DFT results

formula	space group	theory	remark	magnetic moment per atom [Bohr magnetons per atom]
Pd<sub>5</sub>Cu<sub>2</sub>Al	#55	DFT (r2SCAN)	-	0.00
V(SO<sub>4</sub>)<sub>2</sub>	#1	r2SCAN+U	the magnetic order is undecided	0.09
Sc3SiS2	Immm	r2SCAN+rVV10	-	0.00
TaNb<sub>3</sub>Te<sub>8</sub>	#187	r2SCAN+rVV10	the magnetic order is undecided	0.13
Sr8Zr7VO24	P-1	r2SCAN0	the magnetic order is undecided	0.00
Y<sub>3</sub>Ga<sub>9</sub>Al<sub>2</sub>	#71	DFT (r2SCAN)	-	0.00
Cu<sub>2</sub>CdSnSe<sub>2</sub>S<sub>2</sub>	#5	DFT (r2SCAN)	-	0.00
ZrTiAs<sub>2</sub>	#186	DFT (r2SCAN)	-	0.00
GeSi<sub>2</sub>O<sub>6</sub>	#15	DFT (PBEsol)	-	0.00
CaSiP<sub>2</sub>	#122	DFT (r2SCAN)	-	0.00
SrLaGa<sub>4</sub>	#191	revTPSS	-	0.00
Ba3Sn4Bi	I4/mcm	r2SCAN+rVV10	-	0.00
NiSn(BO3)2	R-3	hybrid DFT (HSE06)	the magnetic order is undecided	0.00
ZnAlAsS	#160	r2SCAN+rVV10	-	0.00
LiSrBS3	Pnma	r2SCAN+rVV10	-	0.00
Zr<sub>8</sub>N<sub>7</sub>	#12	r2SCAN+rVV10	-	0.00